Simulation summary

| formula | symmetry | functional | formation energy [eV atom⁻¹] |
|---|---|---|---|
| Ni6Nb2Mo2O17 | R32 | r²SCAN+U+rVV10 | -1.83 |
| TcGa31Sn7Sb16AsTe8 | Cm | r²SCAN+rVV10 | -0.16 |
| Hf4Ti4C5As2 | Pmma | r2SCAN | -0.99 |
| LaRu2Si | Cmcm | vdW-DF-cx | -0.55 |
| Ta2MoN5 | Cmcm | r²SCAN+rVV10 | -0.92 |
| Hf2Nb4Ge6Sb5Te | P4mm | r2SCAN | -0.43 |
| TaIrAuAl | P4/nmm | r2SCAN | -0.50 |
| CaTiN2 | Cmc2_1 | r2SCAN | -1.61 |
| CsB4C2N3 | C2/c | r2SCAN | -0.93 |
| Ge3SiO8 | C2/m | r2SCAN | -2.07 |
| Sc3Hf2B4N3 | R-3m | r2SCAN | -1.53 |
| La3GeTe2 | Immm | r²SCAN+D4 | -1.65 |